Simulation summary

DFT-LDA run on monoclinic FeTi2Si2 in C2/m finished: density of electronic states g(E) within roughly 0.2 eV on either side of the Fermi level = 0.572 states/eV per atom
vdW-DF3-opt1 run on tetragonal YCo2BGe in I4mm, (100) face, slab thickness = 7.4 Å finished: density of electronic states g(E) within roughly 0.2 eV on either side of the Fermi level = 0.502 states/eV per atom
HSE run on Sc6MnAs2, (10-10)-oriented film, thickness ≈ 12 Å, indices referred to the ordered cell, Hf substituted for the outermost Sc finished: density of electronic states g(E) within roughly 0.2 eV on either side of the Fermi level = 0.348 states/eV per atom, spin polarization near the Fermi level = 2.00 %, largest local spin magnetic moment μ_spin = 3.321 Bohr magnetons
rMS-RPBEl run on tetragonal CaPd2PAs in I4mm, (100) face, slab thickness = 6.3 Å finished: density of electronic states g(E) within roughly 0.2 eV on either side of the Fermi level = 0.366 states/eV per atom